Simulation summary

1. ordered ZnSe0.75S0.25 in P-43m, No. 215: an optimally tuned hybrid (PBE-based) tuned amount of Fock exchange in the short range 33.5 %, Wannier spread Ω of the orbital used for tuning 3.01 Å²
2. PdSeO3 in C2/m: an optimally tuned hybrid (PBE-based) tuned amount of Fock exchange in the short range 24.0 %, Wannier spread Ω of the orbital used for tuning 0.96 Å²
3. CsCd4As3 in P4/mmm, No. 123: an optimally tuned hybrid (PBE-based) tuned amount of Fock exchange in the short range 21.7 %, Wannier spread Ω of the orbital used for tuning 4.28 Å²
4. chalcopyrite CdGeP2 in I-42d: an optimally tuned hybrid (PBE-based) tuned amount of Fock exchange in the short range 19.4 %, Wannier spread Ω of the orbital used for tuning 4.09 Å²
5. chalcopyrite copper aluminum ditelluride: an optimally tuned hybrid (PBE-based) tuned amount of Fock exchange in the short range 25.6 %, Wannier spread Ω of the orbital used for tuning 5.09 Å²
6. Sn2(BF4)F3 in Pnma, No. 62: an optimally tuned hybrid (PBE-based) tuned amount of Fock exchange in the short range 55.2 %, Wannier spread Ω of the orbital used for tuning 1.74 Å²
7. CuCdAlTe3 in Cm, No. 8: an optimally tuned hybrid (PBE-based) tuned amount of Fock exchange in the short range 33.4 %, Wannier spread Ω of the orbital used for tuning 3.29 Å²
8. SrBe2N2 in I4/mcm, No. 140: an optimally tuned hybrid (PBE-based) tuned amount of Fock exchange in the short range 23.9 %, Wannier spread Ω of the orbital used for tuning 1.88 Å²